1. zinc scandium hafnium nitride ZnSc8Hf6N15 (C2/m), (10-2) slab: r2SCAN electron work function 2.03 eV
2. tantalum niobium boride TaNb2B2 (P4/mbm), (201) slab: r2SCAN electron work function 4.31 eV
3. hafnium copper silicide HfCuSi (Pnma), (001) slab: r2SCAN electron work function 4.56 eV
4. scandium osmium silicide Sc2Os3Si (P63/mmc), (0001) slab: r2SCAN electron work function 3.25 eV
5. Zr2B2N (01-15) surface (R-3m): r2SCAN electron work function 3.49 eV
6. Y-Zr-Rh compound Y2Zr3Rh2 (C2/c), (100) slab: r2SCAN electron work function 2.56 eV
7. Ta5Ga3C (P63/mcm), (0001) surface: r2SCAN electron work function 3.63 eV
8. Mg-Ir-In compound MgIrIn (P42/mmc), (111) slab: r2SCAN electron work function 4.10 eV